First-principles data

monoclinic CuIn in C2/m, monoclinic | r²SCAN | DOS within ~0.2 eV of E_F 0.240 states/eV per atom | Fermi-surface average of v_F 11.53 10⁵ m/s
La3SnO in Imm2 | HSE | DOS within ~0.2 eV of E_F 0.683 states/eV per atom
Rb2Na2MgZn3As4 in Fmm2, at 1.5 GPa | PET-OMat-S+D3(BJ) (machine-learned potential) | softest optical mode frequency at q = 0 (negative if unstable) 71.55 cm⁻¹
tetragonal Te2Ti3 in I4/mmm, tetragonal | HSE06+D3(BJ) (remark: without LO-TO splitting) | maximum zone-center phonon frequency (no LO-TO splitting) 320 cm⁻¹